DFT results

Calculations on Na4Au2CS (Amm2, No. 38) with PW91 yield an enthalpy of formation of -0.2 eV per atom. Calculations on MgZn2O3 (magnesium zinc oxide) (Imm2, No. 44) (-1.2% [001] uniaxial strain) with PBEsol yield an energy difference ΔE with respect to the unstrained lattice of 0.293 meV atom⁻¹ and an axial stress under uniaxial loading (tensile positive) of -0.612 GPa.